DFT results

At the LAK on r2SCAN geometries level, a Ga atom (bonded to 4 O; 3.83 Å from the defect) at interstitial H (charge -1; as H on metal; nearest metals In at 1.9 Å, In at 2.0 Å, Zn at 2.2 Å, Ga at 3.2 Å and Zn at 3.3 Å) in low-density amorphous InGaZnO₄ (5.53 g/cm³) (remark: such values missed their lab check; a learned potential made the glass; usually not the lowest form at this charge) shows a nuclear quadrupole coupling constant C_Q of ⁷¹Ga of -12.3 MHz.
According to r2SCAN meta-GGA, a Ga atom (bonded to 6 O; to 5 O without the defect; 3.89 Å from the defect) at an O vacancy holding one H (charge -1; as H on metal; the missing O was bonded to 3 Ga; nearest metals Ga at 1.7 Å, Ga at 1.9 Å, Ga at 2.3 Å, Ga at 3.4 Å and Ga at 3.6 Å) in a-Ga₂O₃ (remark: such values missed their lab check; a learned potential made the glass; metals trap two of the electrons, and in HSE06 such forms are almost never as stable as charge +1) has a nuclear quadrupole coupling constant C_Q of ⁷¹Ga of 6.2 MHz and a η_Q of 0.76.